Within hybrid DFT (HSE06), LiCrV2S4 [P3m1] is found to have a calculated least direct gap of 0.27 eV.

As16Hg3Mg [P-1, No. 2] was studied in DFT (r2SCAN), where its density equals 6.01 g/cm³ and its cohesive energy equals 2.48 eV/atom.

DyN2Ta [P6_3/mmc, No. 194] was studied in DFT (r2SCAN) (remark: 4f moments left out), where its net magnetic moment equals 0.0 μB per atom.

Within DFT (r2SCAN), the (110) surface of InSnSbO6 [P42nm] is found to have a surface energy of 1.3 J/m².